Density, by material and method

InCl3 (C2/m). Calculations give 3.44 g/cm³ with optB86b-vdW, 3.49 g/cm³ with r2SCAN+rVV10, 3.316 g/cm³ with HSE06+D3, 2.85 g/cm³ with DFT (PBE) and 3.27 g/cm³ with r2SCAN meta-GGA. Measurements give 3.46 g/cm³ (298 K) and 3.45 g/cm³.

CePdIn (P-62m). Calculations give 8.59 g/cm³ with DFT (PBE) and 8.54 g/cm³ with r2SCAN meta-GGA. In the lab it is 8.605 g/cm³ (Fe2P type).

α-RbN3. Calculations give 2.95 g/cm³ with r2SCAN+rVV10, 2.73 g/cm³ with HSE06 hybrid DFT, 2.85 g/cm³ with r2SCANh, 2.84 g/cm³ with r2SCAN meta-GGA and 2.9 g/cm³ with HSEsol. Experiment gives 2.79 g/cm³.

rutile TaO2. Calculations give 10.26 g/cm³ with DFT-LDA, 10.09 g/cm³ with HSE06 hybrid DFT, 9.839 g/cm³ with DFT (PBE), 10.1 g/cm³ with DFT (PBEsol) and 10.12 g/cm³ with r2SCAN+rVV10. Measurements give 10 g/cm³ (tetragonal, 298 K).

CsGdCdTe3 (Cmcm). Calculations give 5.48 g/cm³ with DFT (PBE) and 5.83 g/cm³ with r2SCAN+rVV10. In the lab it is 5.829 g/cm³ (orthorhombic, calculated from X-ray cell).

Sm3CuGeS7 (P63). Calculations give 5.28 g/cm³ with r2SCAN meta-GGA, 5.31 g/cm³ with HSE06 hybrid DFT and 5.3 g/cm³ with r2SCANh. Measurements give 5.382 g/cm³ (hexagonal, calculated from X-ray cell) and 5.3768 g/cm³ (hexagonal, calculated from X-ray cell).

seligmannite (PbCuAsS3). Calculations give 5.43 g/cm³ with r2SCAN+rVV10 and 5.28 g/cm³ with r2SCAN meta-GGA. Measurements give 5.38 g/cm³ (seligmannite, directly measured).

NbPS (Immm). Calculations give 5.32 g/cm³ with r2SCAN+rVV10, 5.39 g/cm³ with HSE06 hybrid DFT, 5.289 g/cm³ with DFT (PBE), 5.476 g/cm³ with DFT (PBEsol) and 5.28 g/cm³ with r2SCAN meta-GGA. In the lab it is 5.29 g/cm³ (powder).

body-centered cubic Ti. Calculations give 4.61 g/cm³ with DFT (PBE), 4.615 g/cm³ with r2SCAN meta-GGA, 4.817 g/cm³ with DFT (PBEsol) and 5.03 g/cm³ with DFT-LDA. Measurements give 4.35 g/cm³ (β, bcc, high-temperature phase), 4.32 g/cm³ (β, high-temperature phase, measurement temperature unclear), 4.4 g/cm³ (β, bcc, high-temperature phase) and 4.31 g/cm³ (β, cubic).

Ag2(NO3)Br (Pnma). Calculations give 5.34 g/cm³ with r2SCAN meta-GGA. In the lab it is 5.2 g/cm³ (single crystal).

Th7Rh3 (P63mc). Calculations give 11.76 g/cm³ with r2SCAN meta-GGA. Experiment gives 11.71 g/cm³ (D10_2, X-ray diffraction) and 11.5 g/cm³ (D10_2, pycnometry).

Zn4P6N12Se (I-43m). Calculations give 4.14 g/cm³ with r2SCAN meta-GGA. Experiment gives 4.12 g/cm³ (cubic, calculated from X-ray cell).

monoclinic NiTi. Calculations give 6.543 g/cm³ with r2SCAN meta-GGA, 6.394 g/cm³ with DFT (PBE) and 6.679 g/cm³ with DFT (PBEsol). Measurements give 6.48 g/cm³ (low-temperature monoclinic, X-ray density, X-ray powder diffraction).

Ca2Fe(PO4)2·2H2O (P-1). Calculations give 3.17 g/cm³ with r2SCAN+U. In the lab it is 3.16 g/cm³ (messelite, measured specific gravity).

monoclinic La2Ti2O7. Calculations give 5.76 g/cm³ with r2SCAN meta-GGA, 5.8 g/cm³ with r2SCANh, 5.79 g/cm³ with HSE06 hybrid DFT, 5.87 g/cm³ with DFT (PBEsol) and 5.79 g/cm³ with SCAN. Measurements give 5.6 g/cm³ and 5.78 g/cm³ (monoclinic layered perovskite, theoretical density from unit cell).

hexagonal CrSi2. Calculations give 5.167 g/cm³ with DFT (PBEsol), 5.04 g/cm³ with DFT (PBE), 5.28 g/cm³ with DFT-LDA, 5.17 g/cm³ with r2SCAN meta-GGA and 5.234 g/cm³ with HSE06 hybrid DFT. In the lab it is 5 g/cm³ (C40, pycnometry), 4910 kg/m³, or 4.91 g/cm³ (C40), 4.978 g/cm³ (X-ray) and 4.93 g/cm³ (298 K, experimental, not X-ray density).